Calculated properties

Q: What does PBE+D3 give for a free-standing 2D crystal of GaSe (gallium selenide) (uniaxially strained by +1% along a shortest lattice vector)?
A: The strain energy per atom is 0.547 meV/atom and the in-plane uniaxial stress (+ tensile, − compressive) is 0.559 N/m.

Q: What does DFT (PBEsol) give for InGaPAs (P3m1) (under uniaxial strain of +2.25% in the [0001] direction, other dimensions fixed)?
A: The strain energy per atom is 5.092 meV/atom and the σ_uniaxial (tensile > 0) is 3.067 GPa.

Q: What does GFN1-xTB (tight binding) give for InAl4P5 (R3m) (-1% [0001] uniaxial strain)?
A: The strain energy per atom is 0.794 meV/atom and the σ_uniaxial (tensile > 0) is -1.126 GPa.

Q: What does PET-MAD-S 1.6 (machine-learned potential) give for rhombohedral perovskite rubidium germanium iodide (+3% biaxial strain parallel to (10-10), zero out-of-plane strain)?
A: The strain energy per atom is 4.484 meV/atom and the average of the two in-plane principal stresses (tension taken as positive) is 0.510 GPa.

Task: estimate the GFN1-xTB (tight binding) result for Ga3AlP3As (Cm) (biaxially strained by +1.5% in the (010) plane).
Answer: strain energy per atom 4.166 meV/atom and average of the two in-plane principal stresses (tension taken as positive) 1.968 GPa

Task: estimate the PBE+D3(BJ) result for InGaSeTe (P3m1) (+0.75% shear strain between [0001] and [11-20]).
Answer: strain energy per atom 0.053 meV/atom and shearing stress 0.077 GPa

Task: estimate the PET-OMat-S (machine-learned potential) result for MoCSi (I4mm) (+1.6% biaxial strain parallel to (001), zero out-of-plane strain).
Answer: strain energy per atom 10.80 meV/atom and average of the two in-plane principal stresses (tension taken as positive) 8.651 GPa

Task: estimate the PET-OMat-S (machine-learned potential) result for TaNbC2 (P-6m2) (+2.25% biaxial strain parallel to (10-10), zero out-of-plane strain).
Answer: strain energy per atom 23.30 meV/atom and average of the two in-plane principal stresses (tension taken as positive) 13.56 GPa

Task: estimate the DFT (LDA) result for zinc-blende GaN (F-43m) (+2.25% uniaxial strain along [111], other dimensions held).
Answer: strain energy per atom 6.916 meV/atom and σ_uniaxial (tensile > 0) 9.049 GPa

Task: estimate the PBE+D3 result for CdZn3S2Te2 (Cmm2) (biaxially strained by +2% in the (010) plane).
Answer: strain energy per atom 5.710 meV/atom and average of the two in-plane principal stresses (tension taken as positive) 1.788 GPa

Task: estimate the GFN1-xTB (tight binding) result for Co4GeSi3 (R3) (+2.25% shear strain between [11-20] and [0001]).
Answer: strain energy per atom 1.447 meV/atom and shearing stress 1.788 GPa

Task: estimate the DFT (PBEsol) result for Sn2Ge3SiN8 (C2/m) (under uniaxial strain of +1.6% in the [100] direction, other dimensions fixed).
Answer: strain energy per atom 3.606 meV/atom and σ_uniaxial (tensile > 0) 6.942 GPa

Task: estimate the PET-OMAD-S (machine-learned potential) result for LaRu3SiSb (P-6m2) (under uniaxial strain of +1.6% in the [1-100] direction, other dimensions fixed).
Answer: strain energy per atom 3.121 meV/atom and σ_uniaxial (tensile > 0) 3.318 GPa

Task: estimate the PET-MAD-S 1.6 (machine-learned potential) result for HfTiGeSi3 (C2) (+2.4% biaxial strain parallel to (001), zero out-of-plane strain).
Answer: strain energy per atom 14.64 meV/atom and average of the two in-plane principal stresses (tension taken as positive) 5.915 GPa

Task: estimate the PET-MAD-S 1.6 (machine-learned potential) result for Ti2IrPtSi4 (Pm) (under uniaxial strain of +1% in the [010] direction, other dimensions fixed).
Answer: strain energy per atom 0.988 meV/atom and σ_uniaxial (tensile > 0) 2.033 GPa

Q: What does Vashishta (force field) give for SiO2 (silica) (C222_1) (-4.5% biaxial strain parallel to (100), zero out-of-plane strain)?
A: The strain energy per atom is 14.30 meV/atom and the average of the two in-plane principal stresses (tension taken as positive) is -3.901 GPa.

Q: What does DFT (PBE) give for Ga4AlAs3Sb2 (Cm) (biaxially strained by +1.6% in the (001) plane)?
A: The strain energy per atom is 4.022 meV/atom and the average of the two in-plane principal stresses (tension taken as positive) is 1.601 GPa.

Q: What does rigid-ion Morse (force field) give for Ba2TiSnO6 (P4/mmm) (+3% uniaxial strain along [100])?
A: The strain energy per atom is 8.645 meV/atom and the σ_uniaxial (tensile > 0) is 6.746 GPa.

Task: estimate the DFT (PBE) result for MgCd3Te4 (P3m1) (+3% [11-20] uniaxial strain).
Answer: strain energy per atom 3.362 meV/atom and σ_uniaxial (tensile > 0) 1.040 GPa

Q: What does PET-OMat-S (machine-learned potential) give for Mn3Pt (P6_3/mmc) (+1.5% [1-100] uniaxial strain)?
A: The strain energy per atom is 1.146 meV/atom and the σ_uniaxial (tensile > 0) is 2.642 GPa.

Q: What does DFT (PBE) give for In2Ga3AlN6 (Pm) (+1.5% biaxial strain parallel to (001), zero out-of-plane strain)?
A: The strain energy per atom is 6.162 meV/atom and the average of the two in-plane principal stresses (tension taken as positive) is 5.073 GPa.

Q: What does DFT (PBEsol) give for Pb2HfNbO6 (P4/mmm) (-0.5% [001] uniaxial strain)?
A: The strain energy per atom is 0.363 meV/atom and the σ_uniaxial (tensile > 0) is -1.425 GPa.

Q: What does DFT (PBEsol) give for Al5PAs4 (I-4) (-4.5% biaxial strain parallel to (001), zero out-of-plane strain)?
A: The strain energy per atom is 53.01 meV/atom and the average of the two in-plane principal stresses (tension taken as positive) is -9.174 GPa.

Q: What does DFT (PBEsol) give for GaAlO3 (Cm) (biaxially strained by -1% in the (001) plane)?
A: The strain energy per atom is 2.304 meV/atom and the average of the two in-plane principal stresses (tension taken as positive) is -3.495 GPa.

Q: What does PET-OMAD-S (machine-learned potential) give for Mg2TiGeO6 (R3) (-2% biaxial strain in the (0001) plane)?
A: The strain energy per atom is 10.08 meV/atom and the average of the two in-plane principal stresses (tension taken as positive) is -8.314 GPa.

Q: What does rigid-ion Morse (force field) give for GeSiO4 (P2) (-0.5% uniaxial strain along [001])?
A: The strain energy per atom is 0.057 meV/atom and the σ_uniaxial (tensile > 0) is -0.272 GPa.

Q: What does PET-MAD-S 1.6 (machine-learned potential) give for ScInN2 (R-3m) (-0.75% [0001] uniaxial strain)?
A: The strain energy per atom is 0.718 meV/atom and the σ_uniaxial (tensile > 0) is -2.550 GPa.

Q: What does DFT (PBE) give for Pb2CdAs2 (Cmc2_1) (under +3% shear between [100] and [001])?
A: The strain energy per atom is 0.908 meV/atom and the shearing stress is 0.353 GPa.

Q: What does PBE+D3(BJ) give for tetradymite-type Sb2SeTe2 (biaxially strained by -2% in the (0001) plane)?
A: The strain energy per atom is 6.154 meV/atom and the average of the two in-plane principal stresses (tension taken as positive) is -1.679 GPa.

Q: What does PBE+D3(BJ) give for α-tin monoxide (P4/nmm) (biaxially strained by +0.8% in the (001) plane)?
A: The strain energy per atom is 0.972 meV/atom and the average of the two in-plane principal stresses (tension taken as positive) is 1.287 GPa.

Task: estimate the PET-OMat-S (machine-learned potential) result for CdZnSeTe (P3m1) (+1% biaxial strain in the (0001) plane, other dimensions held).
Answer: strain energy per atom 1.647 meV/atom and average of the two in-plane principal stresses (tension taken as positive) 0.868 GPa

Task: estimate the MACE-MPA-0 (machine-learned potential) result for LaCeCu2Sn2 (P-3m1) (biaxially strained by +1.5% in the (11-20) plane).
Answer: strain energy per atom 3.641 meV/atom and average of the two in-plane principal stresses (tension taken as positive) 1.554 GPa